First-principles data

tetragonal ordered Ba$_{0.5}$Ca$_{0.5}$HfO$_{3}$ (P4/mmm), lattice parameters set to BaPbHf$_{2}$O$_{6}$ values by PBEsol → mean distance to the nearest neighbour 2.222 Å, mean distance from the Ca site to its 12 nearest neighbours 2.882 Å
rhombohedral hafnium nitride bromide (R$\bar{3}$m), lattice parameters set to HfNCl values by PBE+D3(BJ) → mean distance to the nearest neighbour 2.344 Å, mean distance from the Br site to its 6 nearest neighbours 2.982 Å
tetragonal zirconium ditelluride (I4$_{1}$/amd), lattice parameters set to SnTe$_{2}$ values by PBEsol → mean distance to the nearest neighbour 2.892 Å, mean distance from the Zr site to its 6 nearest neighbours 2.892 Å
tetragonal InGa$_{2}$PBi$_{2}$ (I$\bar{4}$m2), lattice parameters set to InGa$_{2}$PSb$_{2}$ values by PBEsol → mean distance to the nearest neighbour 2.559 Å, mean distance from the Bi site to its 4 nearest neighbours 2.715 Å
Ti2NbTa2C5 (R3m), +1% biaxial strain in the (10-10) plane, other dimensions held by PBE → mean distance to the nearest neighbour 2.214 Å, shortest distance from Ti to its first shell of neighbours 2.188 Å, longest distance from Ti to its first shell of neighbours 2.233 Å
rhombohedral ordered Zn$_{0.5}$Cd$_{0.5}$Se$_{0.25}$Te$_{0.75}$ (R3m), (0001)-plane biaxial strain: -3.6%, cell clamped out of plane by PBE → mean distance to the nearest neighbour 2.599 Å, shortest distance from Cd to its first shell of neighbours 2.643 Å, longest distance from Cd to its first shell of neighbours 2.809 Å
tetragonal NiRu$_{4}$Si$_{10}$ (I4/m), lattice parameters set to Co$_{4}$NiSi$_{10}$ values by PBEsol → mean distance to the nearest neighbour 2.284 Å, mean distance from the Ru site to its 8 nearest neighbours 2.336 Å
Nb$_{2}$PdS$_{6}$, sheet, strained +2.4% along both in-plane axes by PBE → mean distance to the nearest neighbour 2.429 Å, height between the outermost atoms 3.572 Å, shortest distance from Nb to its first shell of neighbours 2.504 Å, longest distance from Nb to its first shell of neighbours 2.640 Å
tetragonal NbTi$_{3}$N$_{4}$ (P4/mmm), +2.4% strain along the [110] axis, no transverse cell relaxation by PBE → mean distance to the nearest neighbour 2.117 Å, shortest distance from N to its first shell of neighbours 2.104 Å, longest distance from N to its first shell of neighbours 2.202 Å
orthorhombic SnMg$_{2}$Se$_{3}$ (Immm), lattice parameters set to Mg$_{2}$SnS$_{3}$ values by PBEsol → mean distance to the nearest neighbour 2.632 Å, mean distance from the Se site to its 6 nearest neighbours 2.711 Å
CuGaSTe (R3m), +2% uniaxial strain along [0001], other dimensions held by PBEsol → mean distance to the nearest neighbour 2.355 Å, longest distance from S to its first shell of neighbours 2.320 Å
rhombohedral ordered Ga$_{0.25}$Al$_{0.75}$P$_{0.25}$As$_{0.75}$ (R3m), (0001)-plane biaxial strain: +2%, cell clamped out of plane by PBE → mean distance to the nearest neighbour 2.472 Å, shortest distance from Al to its first shell of neighbours 2.402 Å, longest distance from Al to its first shell of neighbours 2.506 Å